DFT results

Formula	Method	Remark	P–H distance in the transition state, breaking bond [Å]	abs(ν_imag) at the TS, rigid slab [1/cm]	net adsorbate charge at the transition state from Bader analysis [e]	Change in forward activation energy on including zero-point energy [eV]
the reaction PH3* → PH2* + H* on Rh(100)	rev-vdW-DF2	the saddle is mainly another motion than the bond's breaking	1.43	38	0.23	-0.02